Computed values

NaCuZrS₃ [Cmcm]; r2SCAN; density: 3.87 g/cm³; energy above competing phases: -17 meV/atom; cohesive energy: 4.67 eV/atom
Ni₂InSbO₆ [R3]; r2SCAN+U; computed band gap: 2.02 eV
ScBeC [P6₃/mmc]; r2SCAN; density: 3.59 g/cm³; energy above competing phases: 26 meV/atom; cohesive energy: 5.67 eV/atom; states at Fermi level: 0.36 per eV per atom
zinc-blende ZnS [F-43m]; HSE06; computed least direct gap: 3.38 eV; vs lab value: band gap = 3.66 eV (zincblende, 300 K, direct)
witherite (BaCO₃) [Pnma]; r2SCAN; density: 4.29 g/cm³; energy above competing phases: -391 meV/atom; cohesive energy: 6.09 eV/atom; vs lab value: density = 4.29 g/cm³ (witherite, specific gravity)
Sr₂Mg₃Al [R-3m]; r2SCAN; magnetic moment: 0.00 μB per atom
AuSbAs [P2₁3]; r2SCAN+rVV10; density: 9.69 g/cm³; energy above competing phases: 15 meV/atom; cohesive energy: 3.25 eV/atom; states at Fermi level: 0.44 per eV per atom
Ti2InN [P63/mmc]; r2SCAN+rVV10; highest plasma frequency of any direction: 3.38 eV; difference between the highest and the lowest plasma frequency: 0.20 eV
Hf₂CH₂ [P-3m1]; r2SCAN; volume: 10.2 Å³ per atom
BiScKr₂F₆ [Fm-3m]; r2SCAN; volume: 16.8 Å³ per atom
YSI [Pmmn]; HSE06; computed least direct gap: 3.61 eV
HfSiTe₄ [Cmc2₁]; HSE06+D3; magnetic moment: 0.00 μB per atom